DFT results

HSE06 hybrid DFT gives FeCo₂Ni₂ (space group I4mm) a computed bandgap energy of 0.00 eV.
HSE06 hybrid DFT predicts that BaPtGe₃ (space group I4mm) has a computed bandgap energy of 0.00 eV.
r2SCAN meta-GGA predicts that CsI₄(001) surface (space group P2₁/c) (15.3 Å film) has a computed bandgap energy of 2.00 eV.
DFT (PBEsol) gives BiSb₇ (space group R3m) a computed bandgap energy of 0.00 eV.
HSE12s gives NiAgAl₃ (space group R3m) a computed bandgap energy of 0.00 eV.
vdW-DF-C09 predicts that La2PbI2 (space group C2/m) (remark: doubtful: the gap is so narrow that the bands may be crossed or inverted) has a computed bandgap energy of 0.12 eV.
When bulk GaS (β) is measured, the band gap is 2.5 eV (indirect). HISS predicts that gallium monosulfide(100) surface (space group Pnnm) (10.4 Å film) has a computed bandgap energy of 2.68 eV.
HSE06 hybrid DFT gives a (100) film of TaCo2Ni (about 9 Å thick) a computed bandgap energy of 0.00 eV.